When zinc-blende AlP (F-43m) is calculated with GW (G₀W₀@LDA), the computed smallest direct gap is 4.129 eV. Experiment gives it a smallest direct gap of 3.6 eV (298 K).